| compound | space group | system | method | remark | result |
|---|---|---|---|---|---|
| interstitial H near the interface of amorphous Al2O3 on amorphous InGa3Zn2O8 | - | 4.0 Å into the amorphous InGa3Zn2O8 from interface 1, bonded to 1 O at charge +1, bonded to 1 Ga + 1 Zn at charge -1 | HSE06 | one site in one model; a metastable level; the glass itself may hold the carrier; includes a wider rearrangement of the stack; this method missed its lab check | Franck–Condon (vertical) transition level from charge 0 to -1, above Ev of a-InGa3Zn2O8 2.11 eV; reorganization energy in the final charge state, q = 0 → -1 1.30 eV; mass-weighted displacement ΔQ between charge states 0 and -1 4.6 amu^½ Å |
| HfO2 (polar orthorhombic, No. 29) doped with Gd and Nb on 3.12% and 3.12% of the cation sites respectively | - | zero stress, single Hf30GdNbO64 SQS, single domain, axis 1 ∥ long axis, axis 3 ∥ P (fluorite reference) | LDA | not checked against measurements | piezoelectric coefficient e33 -1.51 C/m²; piezoelectric coefficient e31 -1.36 C/m²; piezoelectric coefficient e32 -1.40 C/m²; piezoelectric coefficient e15 -0.17 C/m²; piezoelectric coefficient e24 0.74 C/m² |
| lone Cu ad-atom on Ir(110) | - | - | transition-state theory on PBEsol | the same calculation in r2SCAN+rVV10 missed its lab check on barriers | jump rate per path in the next-easiest direction after the easiest at 25 °C 1.3e-09 s⁻¹; jump rate per path in the next-easiest direction after the easiest at 100 °C 2.7e-05 s⁻¹; jump rate per path in the next-easiest direction after the easiest at 250 °C 2.2 s⁻¹; jump rate per path in the next-easiest direction after the easiest at 400 °C 1200 s⁻¹ |
| H-terminated Si(001)-(2×1) under +3.0% in-plane strain | - | neutral P atom on Si's site, 2.51 nm² surface cell | rev-vdW-DF2//r2SCAN+rVV10 | r2SCAN+rVV10 missed its lab check | segregation energy from layer 9 to layer 6, negative if favorable -0.02 eV; segregation energy from the ninth atomic layer to the top atomic layer, with that site's H gone to the gas as ½ H2 (negative if favourable) -0.49 eV |
| amorphous Ta2O5 | - | reaction Ta-O + NH3 → Ta-NH2 + H-O of one molecule with one Ta-O bond, at one 2.04 Å bond picked for a low transition state, with the attacked Ta bonded to 6 O, and the leaving O to 2 Ta at an angle of 110° to the bond, in the product | r2SCAN+rVV10 | a learned potential made the glass; other bonds change too; the attacked bond doesn't fully break | net atomic charge on the attacked Ta (Bader) 3.00 e; q_Bader(leaving O) -1.26 e; q_Bader(N of the molecule) -1.34 e; transferred-H Bader charge 0.66 e |
| a-TiO2 (4.1 OH/nm²) | - | (1-ethyl-1,4-cyclohexadiene)(ethylbenzene)ruthenium adsorbed, supercell area 1.46 nm², p_gas = 10 Pa | transition-state theory on optB88-vdW//r2SCAN+rVV10 | not checked against measurements; crowded by its periodic images; one patch of a glass that a learned potential made | lg θeq for molecular adsorption at 250 °C, with no reactions considered -0.2 |
| AlN2Ti | #141 | nickel diffusion by exchange with a vacancy, atomically ordered alloy, impurity substituting for nitrogen and paired with a vacant nitrogen site | RPBE on r2SCAN geometries | not checked against measurements; activation energies built on it missed their lab check | migration energy for three-dimensional diffusion 3.20 eV; energy of the highest solute–vacancy exchange transition state above the lowest-energy solute–vacancy pair 1.17 eV |
| a-InGaZnO (In:Ga:Zn = 5:1:6) | - | Zn atom (bonded to 4 O; 3.40 Å from the defect) at interstitial H (charge -1; as H on metal; nearest metals Ga at 1.6 Å, Ga at 2.4 Å, Zn at 2.4 Å, Zn at 2.9 Å and In at 3.2 Å) | HSE06 on r2SCAN geometries | such values missed their lab check; a learned potential made the glass; usually not the lowest form at this charge | ⁶⁷Zn NMR quadrupolar coupling parameter C_Q 12.4 MHz |